DFT results

HISS predicts that vacant O site near the junction of GeO2 with the (001) surface of Ge (0.8 Å on the Ge side of interface 2, site bonded to 2 Ge atoms) (remark: one site in one model; shallow levels aren't counted) has a stable charge across the gap of Ge of 0.00 e.